Simulation summary

* Mo$_{2}$AsS$_{2}$ [P2$_{1}$/m, #11]: r2SCAN+rVV10 density of states within about 0.2 eV of the Fermi level 0.321 states/eV per atom
* NaBrF2 [P63/mmc], Te substituting for Br, 1 in 8: r²SCAN largest spin moment on one atom 0.475 μB
* SrCa$_{2}$O$_{3}$ [P$\bar{3}$m1, #164]: TPSS electron effective mass 0.54 m_e
* SrNi$_{2}$Ge(11$\bar{2}$0) surface [R$\bar{3}$m, #166], slab thickness = 4.1 Å: PET-OMat-S (machine-learned potential) surface energy 1.04 J/m2
* NiAuSn4 [P21/c], (010) surface, 12.7 Å film: r²SCAN density of states within about 0.2 eV of the Fermi level 0.473 states/eV per atom
* CaNb$_{23}$Au$_{8}$ [I$\bar{4}$m2, #119]: DFT-LDA density of states within about 0.4 eV of the Fermi level 1.099 states/eV per atom
* SrCaPt$_{2}$SiGe$_{5}$ [Amm2, #38]: r²SCAN volume 19.8 Å³/atom
* Nb$_{3}$Cu [P4/nmm, #129], neutral interstitial O, Cu-rich limit, 32-atom supercell: GGA-PBEsol formation energy -2.84 eV
* ZrSnS3Se [C2/m], Sb substituting for Sn (next to 4 S and 2 Se), 1 in 4: vdW-DF-cx (remark: doubtful: it includes the strain energy of another functional's geometry) substitution energy 0.47 eV
* Y4Cu3AgSe8 [P3m1]: HSE calculated band gap 2.23 eV
* Zr$_{3}$N$_{2}$(11$\bar{2}$0) surface [R3m, #160], slab thickness = 4.8 Å: r2SCAN+SOC density of states within about 0.2 eV of the Fermi level 0.778 states/eV per atom
* orthorhombic platinum silicide [Pnma, #62]: DFT-LDA density of states within about 0.4 eV of the Fermi level 0.254 states/eV per atom
* La8Ir3RhAu3 [R-3m], neutral Ir vacancy, 30-atom cell, from the pure elements: GGA-PBEsol formation energy 1.45 eV
* Mg$_{4}$CoRh$_{3}$Si$_{2}$ [Amm2, #38]: r²SCAN density of states within about 0.4 eV of the Fermi level 0.429 states/eV per atom, energy of mixing from Mg2Co2Si and Mg2Rh2Si in the P4/mbm structure 7.413 meV/atom
* KSr$_{2}$BiO$_{5}$ [Immm, #71]: DD-RSH-CAM calculated band gap 4.60 eV
* Li$_{12}$Cu$_{3}$Se$_{2}$Br$_{13}$ [Cm, #8], distant dopant pair: PBEsol+D3(BJ) (remark: doubtful: the moment doesn't fit the electron count, so bands are partly filled on this k-mesh) net spin moment of the cell 0.821 μB, largest spin moment on one atom 0.381 μB
* Cd$_{2}$ZnTe$_{3}$(100) surface [C2, #5], slab thickness = 13.5 Å: GGA-PBEsol electron affinity 3.91 eV
* Mo2V2S5Te3 [P3m1], Bi substituting for Te (site 1 of 3), 1 in 9: optB88-vdW (remark: doubtful: it includes the strain energy of another functional's geometry) substitution energy 0.97 eV
* VWS4 [Pmma], two-dimensional (2D) nanosheet, 1L: optB88-vdW density of states within about 0.2 eV of the Fermi level 0.488 states/eV per atom
* HfPd$_{2}$Au [P4/mmm, #123]: MACE-MPA-0 (machine-learned potential) lowest optical phonon at the zone centre (negative if imaginary) 86.11 cm⁻¹
* Y$_{6}$AsP$_{4}$Bi [C2/m, #12]: HSE (remark: doubtful: it includes the strain energy of another functional's geometry) energy of mixing from Y6As5Bi and Y6P5Bi in the C2/m structure 3.339 meV/atom
* YbHg [Pm$\bar{3}$m, #221], Lu incorporated on the Yb sublattice, 1-in-16 replacement: GGA-PBEsol (remark: doubtful) substitution energy 0.17 eV
* CoNi$_{2}$Cu$_{2}$(10$\bar{1}$0) surface [P$\bar{3}$m1, #164], slab thickness = 8.6 Å: PET-OMat-S (machine-learned potential) surface energy 2.16 J/m2
* V$_{3}$W(110) surface [Fm$\bar{3}$m, #225], slab thickness = 10.6 Å: r²SCAN work function 4.85 eV